First-principles data

We ran r2SCAN meta-GGA on inverse perovskite AlSc$_3$C and found that its phonon free energy at 50 K is 51 meV atom⁻¹, its phonon free energy at 100 K is 50 meV atom⁻¹, its phonon free energy at 200 K is 39 meV atom⁻¹, its phonon free energy at 298 K is 20 meV atom⁻¹, its phonon free energy at 600 K is -79 meV atom⁻¹ and its phonon free energy at 1000 K is -267 meV atom⁻¹.

We ran r2SCAN meta-GGA on ZrMnSi [Pnma] and found that its phonon free energy at 50 K is 43 meV atom⁻¹, its phonon free energy at 100 K is 42 meV atom⁻¹, its phonon free energy at 200 K is 30 meV atom⁻¹, its phonon free energy at 298 K is 8 meV atom⁻¹, its phonon free energy at 600 K is -99 meV atom⁻¹ and its phonon free energy at 1000 K is -299 meV atom⁻¹.